heavily doped Si (Fd-3m) with In substituting for 1.85% of the host atoms (9.2×10²⁰ cm⁻³), regularly spaced neutral dopants, constrained to the pristine r2SCAN cell, no SO coupling by TASK on r2SCAN geometries (remark: the same calculation in HSE06 missed its lab check) -> calculated change in the band gap (undoped host with as many holes in jellium) 0.020 eV, optical effective mass (undoped host with as many holes in jellium) 0.339 m_e, unscreened plasma energy (undoped host with as many holes in jellium) 1.93 eV
CHNH2* → CHNH* + H* on Al/Rh-terminated RhAl(110) by r2SCAN+rVV10//rev-vdW-DF2 (remark: not checked against measurements) -> reaction energy (each species adsorbed separately) -0.51 eV